Computed values

r²SCAN run on NdNi2Sn2(100) surface (#129), NdNi2Sn2-terminated, with NdNi2Sn2 beneath finished: mean in-plane tensile surface stress = 2.0 N/m
r2SCAN with HSE06 band edges run on Ga3AlP4 (P-43m), Fe on Ga's site, in the growth that favours it most finished: energy of formation for net charge +2 with the electron chemical potential at the VBM = 2.48 eV, energy of formation for net charge +1 with the electron chemical potential at the VBM = 1.79 eV, energy of formation for net charge 0 with the electron chemical potential at the VBM = 1.57 eV, energy of formation for net charge -1 with the electron chemical potential at the VBM = 2.62 eV, energy of formation for net charge -2 with the electron chemical potential at the VBM = 4.79 eV
r2SCAN with HSE06 band edges run on tetragonal PbTiO3 (P4mm), Cl on O's site, site 1b at 0.5 0.5 0.84 (remark: further charges may be stable) finished: PL band width W(300 K) for hole capture by the 0 state = 0.59 eV
HSE06 on a learned potential's paths run on La3CuSiSe7 (#173), Cu diffusion via vacancies, ion charge: 1, path: the easiest finished: activation energy for migration = 0.46 eV
HSE06 run on rutile TiO2, point defect Ti_i (remark: further charges may be stable) finished: zero-phonon line energy E_ZPL for capture of a hole by the defect with charge +3 = 2.95 eV, lattice relaxation energy for hole capture by the +3 charge state = 0.76 eV, average phonon energy for hole capture in charge state +3 = 79 meV, HR factor S, lower limit (h⁺ capture, charge state +3) = 9.6, classical barrier height Eb for nonradiative h⁺ capture at q = +3 = 1.59 eV, peak photon energy emitted if hole capture by the +3 charge state is radiative = 2.19 eV
HSE06 run on zinc-blende Si0.5Ge0.5 (#216), Vac_Ge-O_i pair, ordered alloy (remark: the host may rearrange around v_Ge–O_i(-1); v_Ge–O_i can rearrange into a lower defect; v_Ge(-1) can rearrange into a lower defect) finished: Eb (positive means attraction) for (Vac_Ge-O_i)′ from Vac_Ge′ + O_i^× = 2.48 eV
r2SCAN+rVV10 with HSE06 band edges run on Cd4BeSe5 (#82), point defect Vac_Be (remark: further charges may be stable) finished: number of unpaired electrons in the +2 charge state = 0.00, number of unpaired electrons in the 0 charge state = 0.00, number of unpaired electrons in the -1 charge state = 1, number of unpaired electrons in the -2 charge state = 0.00
HSE06 run on BeSiAsP (#9), point defect Ni_Be finished: (0/-1) defect level above the top of the valence band = 1.10 eV, (0/-1) defect level below the bottom of the conduction band = 0.62 eV